## C dangling bond (backed by three Si, a C adatom over a second-layer C) with added NH2 near the interface of SiO2 on the polar faces of 4H-SiC, depth 0.4 Å from interface 1 into amorphous SiO2, 4H-SiC Si face (0001)
r2SCAN results
remark: one site in one model; shallow levels aren't counted; a lower structure may be missing; the passivant also bonds to other atoms; the defect moves or rebonds away from this site; its depth differs with its charge
stable charge with the Fermi level at the VBM of 4H-SiC: 2 e
stable charge with the Fermi level at the CBM of 4H-SiC: 0.00 e